First-principles data

[rev-vdW-DF2] clean Si(001)-2×1, band of the Si-C stretch of CH3 bonded to Si (mixed with the wag of SiH2 bonded to C and Ge; one mode per cell) at the reacting site after the step SiH3CH3(g) → SiH2CH3* + H* (at neighbouring atoms of two dimers in one row (bare Ge and bare Ge)), 2.4 nm² cell (remark: not checked against measurements; the product may have lower forms): IR intensity per cell from the dynamic dipole normal to the surface = 7.0 km/mol